Calculated properties

compound, system, theory, remark, result
Si-Si bond-breaking attack of HF₂⁻(aq) on the Si(OH)₃-SiH₂F cluster model of silicon, "plus 3 explicit H2O, etchant conc. 1 M, proceeding associatively", DLPNO-CCSD(T)/CBS//B3LYP-D4 plus ωB97M-V/SMD solvation, this method missed its lab check, "Gibbs energy change ΔG for forming the prereaction complex from the separated reactants at 25 °C 12.5 kJ/mol; activation free energy from the separated reactants to the first transition state (Si–F bond formation) at 25 °C 43.0 kJ/mol; relative free energy ΔG of the adduct IM1 at 25 °C (separated reactants taken as zero) 26.2 kJ/mol; G(TS2) − G(separated reactants) for the Si–Si bond-breaking step at 25 °C 66.2 kJ/mol; Gibbs free energy of the second intermediate (bond cleaved, new group on the central atom) relative to the separated reactants at 25 °C 34.8 kJ/mol; free energy of the third activated complex (H transfer) relative to the sum of the individual reactant free energies at 25 °C 41.1 kJ/mol"
aqueous cleavage of the Si-C bond of Si(OH)2-CH2 in the ring Si(OH)2CH2(SiH2CH2) (a cluster model of SiC or SiCO) by acid hydrolysis with H3O⁺, "explicit solvation by 3 extra waters, 1 molar etchant, direct channel, not via an adduct", ωB97M-V/C-PCM//B3LYP-D4, "this method missed its lab check; probably too high, as the hydronium must stay beside the bond", "Gibbs energy change ΔG for forming the prereaction complex from the separated reactants at 25 °C 32.2 kJ/mol; free energy of the activated complex relative to the isolated reactants, Si-O bond forming as the Si-C bond breaks with H transfer, 25 °C 111.8 kJ/mol; ΔG(separated reactants → product complex) at 25 °C -127.8 kJ/mol"
breaking of the Si-O bond of Si(OH)₃-OH by the OH⁻ anion in aqueous medium, "plus 6 explicit H2O, etchant conc. 1 M, proceeding associatively", ωB97M-V/SMD//B3LYP-D4, this method missed its lab check, Gibbs energy change ΔG for forming the prereaction complex from the separated reactants at 25 °C -18.4 kJ/mol; Gibbs free energy of the first transition state (Si-O bond formation and H transfer) relative to the separated reactants at 25 °C 31.8 kJ/mol; Gibbs free energy of the intermediate (adduct) relative to the separated reactants at 25 °C 2.7 kJ/mol; ΔG(separated reactants → TS2) for Si–O bond cleavage with transfer of hydrogen at 25 °C 37.8 kJ/mol; ΔG(separated reactants → product complex) at 25 °C -19.1 kJ/mol
wet-etch step in which F⁻(aq) cleaves the B-O bond of B(OH)₂-OSi(OH)₃ (model cluster for borosilicate glass), "plus 2 explicit H2O, etchant conc. 1 M, proceeding associatively", PBE0-D3(BJ)/SMD//B3LYP-D4, this method missed its lab check, Gibbs energy change ΔG for forming the prereaction complex from the separated reactants at 25 °C -14.7 kJ/mol; activation free energy from the separated reactants to the first transition state (B–F bond formation) at 25 °C 19.2 kJ/mol; Gibbs free energy of the intermediate (adduct) relative to the separated reactants at 25 °C -13.1 kJ/mol; Gibbs free energy of TS2 (B–O bond cleavage) relative to the separated reactants at 25 °C 59.8 kJ/mol; ΔG(separated reactants → product complex) at 25 °C -10.2 kJ/mol
"SiF₃-Ge(SiH₃)₃ + H₂O₂ reaction in water (Si–Ge bond oxidation, cluster model of SiGe)", "stepwise oxidative pathway, 1 M etchant, 3 added explicit waters", r²SCAN-D4/SMD//B3LYP-D4, this method missed its lab check, "Gibbs energy change ΔG for forming the prereaction complex from the separated reactants at 25 °C 28.1 kJ/mol; Gibbs free energy of the first transition state (Si-O bond formation and H transfer) relative to the separated reactants at 25 °C 18.9 kJ/mol; Gibbs free energy of the intermediate (adduct) relative to the separated reactants at 25 °C 12.9 kJ/mol; ΔG(TS2) vs. separated reactants (Ge–O forming, Si–Ge and O–O breaking, H transfer, 25 °C) 9.2 kJ/mol; ΔG(separated reactants → product complex) at 25 °C -430.2 kJ/mol"
"aqueous oxidation of the Si-H bond of Si-H at a corner of a ten-atom cage cut from silicon and capped with H, as on a (111) face (a cluster model of silicon) by H2SO5", "3 additional explicit water molecules, 1 M preassociated etchant, single-step oxidation", PBE0-D3(BJ)/SMD//B3LYP-D4, this method missed its lab check, "Gibbs energy change ΔG for forming the prereaction complex from the separated reactants at 25 °C 25.4 kJ/mol; Gibbs free energy of activation from the separated reactants, Si–O and H–O forming, Si–H and O–O breaking, H transferred, T = 25 °C 100.8 kJ/mol; ΔG(separated reactants → product complex) at 25 °C -394.6 kJ/mol"
the aqueous oxidation of the Ge-Si bond of GeH2(OH)-SiH3 (a cluster model of SiGe) by peracetic acid with HF, "3 further explicit waters, etchant at 1 mol/L, its parts already together, multistep oxidation", r²SCAN-D4/SMD//B3LYP-D4, this method missed its lab check, "Gibbs energy change ΔG for forming the prereaction complex from the separated reactants at 25 °C 12.7 kJ/mol; activation free energy from the separated reactants to the first transition state (Si–O bond formation) at 25 °C 82.4 kJ/mol; G(intermediate) − G(separated reactants) with the bond still intact at 25 °C 48.3 kJ/mol; Gibbs energy of the second transition state relative to the separated reactants (Ge-O forms, Ge-Si breaks, O-O breaks and 3 H transfers, 25 °C) 41.0 kJ/mol; ΔG(separated reactants → product complex) at 25 °C -427.9 kJ/mol"
"aqueous cleavage of the Ge-Ge bond of Ge(OH)2-Ge on an edge of a ten-atom cage cut from germanium and capped with H, as on a (100) face (a cluster model of germanium) by HF2⁻", "plus 3 explicit H2O, etchant conc. 1 M, proceeding associatively", LC-ωPBE-D3(BJ)/SMD//B3LYP-D4, this method missed its lab check, "Gibbs energy change ΔG for forming the prereaction complex from the separated reactants at 25 °C 21.2 kJ/mol; Gibbs free energy of the first transition state (Ge-F bond formation and H transfer) relative to the separated reactants at 25 °C 50.2 kJ/mol; relative free energy ΔG of the adduct IM1 at 25 °C (separated reactants taken as zero) 44.3 kJ/mol; Gibbs energy ΔG of the second TS (germanium–germanium bond cleavage and hydrogen transfer) relative to the separate reactants at 25 °C 132.7 kJ/mol; Gibbs free energy of the second intermediate (bond cleaved, new group on the central atom) relative to the separated reactants at 25 °C 124.9 kJ/mol; relative free energy of TS3 (2 H transfers, 25 °C, isolated reactants = 0) 132.5 kJ/mol"